Simulation summary

At the r2SCAN meta-GGA level, tetragonal Ta2ZrN [P4/nmm, #129] shows a volume of 15.4 Å³/atom. According to r2SCAN meta-GGA, NbW2C2N [Amm2] has a lattice constant a of 2.846 Å, a lattice constant b of 8.795 Å, a lattice constant c of 5.078 Å, a density of 13.03 g/cm³ and a mean distance to the nearest neighbour of 2.201 Å. At the PET-OMAD-S (machine-learned potential) level, RuSn2 [I4/mcm] (+2% biaxial strain in the (110) plane, other dimensions held) shows an energy relative to the unstrained cell of 12.80 meV/atom and a mean in-plane stress, positive in tension of 5.123 GPa. According to r2SCAN meta-GGA, TiCu4Al3 [P4/mmm] has a density of 6.025 g/cm³, a mean distance to the nearest neighbour of 2.564 Å, a lattice constant a of 4.081 Å, a lattice constant c of 6.339 Å and a mean distance from the Cu site to its 8 nearest neighbours of 2.584 Å. According to DFT (PBEsol), Mg3Nb2O8 [R-3m] has a shear modulus (Hill average) of 56.14 GPa, a Young's modulus (Hill average) of 144.9 GPa, an elastic constant C11 of 190.1 GPa, an elastic constant C12 of 70.01 GPa and an elastic constant C13 of 75.92 GPa. According to DFT-LDA, monoclinic W2TiO8 [C2/m, #12] (remark: doubtful: it includes the strain energy of another functional's geometry) has a formation energy of -2.62 eV/atom. According to r2SCAN meta-GGA, monoclinic Cu3TlO2 [P2, #3] (P = 10 GPa) (remark: without LO-TO splitting) has a highest zone-center phonon frequency of 703 cm-1. According to HSEsol, orthorhombic Ga2PdLaSi [Imm2, #44] has a density of states within about 0.2 eV of the Fermi level of 0.191 states/eV per atom.